Computed values

We ran PBEsol on hexagonal ZrAlGe [P-62m, No. 189] (remark: doubtful: the cell is unstable against strain in DFT) and found that its elastic constant C11 is 110.3 GPa, its elastic constant C12 is 164.3 GPa, its elastic constant C13 is 85.71 GPa, its elastic constant C33 is 180.0 GPa and its elastic constant C44 is 34.41 GPa.